First-principles data

monoclinic LaNi<sub>2</sub>O<sub>4</sub> [C2/c, #15] was studied in N12, where its theoretical widest gap near the Fermi level equals 0.568 eV and its theoretical gap between filled and empty levels equals 0.000 eV. Within r²SCAN-L, a (1 0 1) slab of tetragonal TaCo<sub>4</sub>Al<sub>5</sub> [P4/mmm, #123] (11.1 Å thick layer) (remark: doubtful: it includes the strain energy of another functional's geometry) is found to have a surface energy of 2.77 J/m². Within DFT (PBEsol), a (1 1 1) slab of cubic Pd<sub>6</sub>Zn<sub>2</sub>B [Fm-3m, #225] (4.6 Å thick layer) is found to have a surface energy of 1.56 J/m². Ru-site Na in rutile RuO<sub>2</sub> (site fraction 1/8) was studied in DFT-LDA (remark: doubtful: it includes the strain energy of another functional's geometry), where its substitution energy equals -0.01 eV. Within r2SCAN meta-GGA, Se-site Cl in cubic Tl<sub>3</sub>VSe<sub>4</sub> [I-43m, #217] (site fraction 1/16) is found to have a substitution energy of -0.54 eV. Ga-site Al (next to 4 P) in rhombohedral In<sub>5</sub>Ga<sub>2</sub>P<sub>6</sub>As [R3m, #160] (site fraction 1/6) was studied in PBEsol+D3(BJ), where its theoretical gap between filled and empty levels equals 0.198 eV. cubic ScRuNiZn [F-43m, #216] was studied in SevenNet-0 (machine-learned potential) (remark: without LO-TO splitting), where its top optical phonon equals 194 cm⁻¹. Within MS0, a neutral Al interstitial in monoclinic BaMg<sub>7</sub>Al<sub>5</sub> [Cm, #8] (26 atoms per supercell) is found to have a density of states within about 0.4 eV of the Fermi level of 0.378 states/eV per atom. Within MGGAC, the (100) surface of WTiSiGe3 [C2] (10.5 Å film) is found to have a theoretical band gap of 0.00 eV. hexagonal Ba<sub>4</sub>CaAl<sub>5</sub>Sn [P-6m2, #187] was studied in BEEF-vdW, where its density of states within about 0.4 eV of the Fermi level equals 0.408 states/eV per atom. Within DFT (PBEsol), monoclinic HfZr<sub>3</sub>Ni<sub>4</sub>Ge<sub>4</sub> [Pm, #6] is found to have a density of states within about 0.4 eV of the Fermi level of 0.460 states/eV per atom and an energy of mixing from HfNiGe and ZrNiGe in the Pnma structure of 0.166 meV/atom. Within HSEsol, monoclinic Ga<sub>8</sub>N<sub>2</sub>AsP<sub>3</sub>Sb<sub>2</sub> [C2, #5] is found to have a theoretical band gap of 1.47 eV.